First-principles data

Compound & Case & Method & Remark & Result \\
\hline
amorphous oxide of In and Ga in the atomic ratio 1:5 & Ga atom (bonded to 6 O; 2.53 Å from the defect) at interstitial H (charge +1; as a hydroxyl; nearest metals Ga at 2.3 Å, In at 2.4 Å, Ga at 2.5 Å, In at 2.7 Å and Ga at 2.8 Å) & HSE06 on r2SCAN geometries & such values missed their lab check; a learned potential made the glass & quadrupole coupling C_Q of ⁷¹Ga 13.8 MHz \\
In-Ga-Zn oxide (amorphous, 2:3:1 metal atomic ratio) & Ga atom (bonded to 4 O; 2.75 Å from the defect) at an O vacancy with one H 5.5 Å away (charge +1; as H on metal; the missing O was bonded to 1 In and 2 Ga; the metals nearest to the vacant site are Ga at 1.8 Å, Ga at 2.1 Å, In at 2.3 Å, Ga at 2.8 Å and Ga at 3.3 Å) & LAK on r2SCAN geometries & such values missed their lab check; a learned potential made the glass; the sign means little, as η is near 1 & quadrupole coupling C_Q of ⁷¹Ga -17.0 MHz \\
amorphous In-Ga-Zn oxide (In:Ga:Zn = 1:4:1) & Ga atom (bonded to 4 O; 2.89 Å from the defect) at an O vacancy holding two H (charge 0; as two H on metals; the missing O was bonded to 1 In, 1 Ga and 1 Zn; nearest metals Ga at 1.7 Å, Zn at 2.1 Å, In at 2.3 Å, Ga at 3.3 Å and Ga at 3.7 Å) & DFT (r2SCAN) & such values missed their lab check; a learned potential made the glass & quadrupole coupling C_Q of ⁷¹Ga 17.1 MHz; field-gradient asymmetry η 0.16 \\
amorphous In-Ga oxide (In:Ga = 1:2) & Ga atom (bonded to 6 O at 1.91 to 2.15 Å), defect-free, quenched sample 7 & HSE06 on r2SCAN geometries & such values missed their lab check; a learned potential made the glass & quadrupole coupling C_Q of ⁷¹Ga 19.8 MHz \\